C12 Fr1 N12 O11 Rb11 S1 (#1) by r²SCANh => ρ 3.06 g/cm^3, energy relative to competing phases 48 meV atom⁻¹
As5 Ba2 K1 Mg2 Mn3 (#129) by r²SCAN+rVV10 => ρ 4.77 g/cm^3, energy relative to competing phases 26 meV atom⁻¹, cohesive energy of the solid 3.64 eV per atom
F4 K3 O2 Ti1 Tl1 (#107) by r²SCAN+rVV10 => ρ 4.44 g/cm^3, energy relative to competing phases 37 meV atom⁻¹, cohesive energy of the solid 4.61 eV per atom
Ni7Te4 (nickel telluride) (#71) by DFT (r2SCAN) => ρ 8.25 g/cm^3, energy relative to competing phases 180 meV atom⁻¹, cohesive energy of the solid 3.75 eV per atom, total density of states (TDOS) at EF 0.78 per eV per atom
Al5 Ge2 Ir8 K2 Mg1 (#139) by r²SCAN+rVV10 => ρ 10.49 g/cm^3, energy relative to competing phases 82 meV atom⁻¹, cohesive energy of the solid 5.75 eV per atom, total density of states (TDOS) at EF 0.34 per eV per atom
Ni11V8O32 (nickel vanadium oxide) (#2) by r²SCAN+U => ρ 4.71 g/cm^3, energy relative to competing phases 39 meV atom⁻¹, total density of states (TDOS) at EF 0.21 per eV per atom
F5 Rb1 Si1 (#5) by r²SCAN+rVV10 => ρ 2.76 g/cm^3, energy relative to competing phases 44 meV atom⁻¹, cohesive energy of the solid 4.84 eV per atom
Zr3O3N2 (P-1) by DFT-PBEsol => ρ 5.15 g/cm^3, energy relative to competing phases 27 meV atom⁻¹
KSc2Hf4B10O2 (P-6m2) by DFT (r2SCAN) => ρ 8.01 g/cm^3, cohesive energy of the solid 6.72 eV per atom, total density of states (TDOS) at EF 0.193 per eV per atom
La3SiPI2 (P21/m) by r²SCAN+rVV10 => ρ 5.01 g/cm^3, energy relative to competing phases 43 meV atom⁻¹, cohesive energy of the solid 4.91 eV per atom
Pt13B2 (platinum boride) (#2) by DFT (r2SCAN) => ρ 18.62 g/cm^3, energy relative to competing phases 24 meV atom⁻¹, cohesive energy of the solid 5.85 eV per atom, total density of states (TDOS) at EF 0.57 per eV per atom
HgBe4Te5 (mercury beryllium telluride) (#5) by DFT (r2SCAN) => ρ 5.86 g/cm^3, energy relative to competing phases 29 meV atom⁻¹, cohesive energy of the solid 3.08 eV per atom
Zr5Mo2Ge2C6 (P63/mmc) by DFT (r2SCAN) => ρ 7.01 g/cm^3, energy relative to competing phases 49 meV atom⁻¹, cohesive energy of the solid 6.87 eV per atom, total density of states (TDOS) at EF 0.36 per eV per atom
intermetallic Y2Ir6Be (#225) by DFT (r2SCAN) => ρ 15.79 g/cm^3, energy relative to competing phases 144 meV atom⁻¹, cohesive energy of the solid 6.65 eV per atom, total density of states (TDOS) at EF 0.58 per eV per atom
Ba3 Ge5 Si1 (#157) by r²SCAN+rVV10 => ρ 5.46 g/cm^3, energy relative to competing phases 19 meV atom⁻¹, cohesive energy of the solid 4.13 eV per atom, total density of states (TDOS) at EF 0.13 per eV per atom
Cu2 Mg2 O12 S3 (#60) by DFT (r2SCAN) => ρ 3.30 g/cm^3, energy relative to competing phases 57 meV atom⁻¹, cohesive energy of the solid 4.53 eV per atom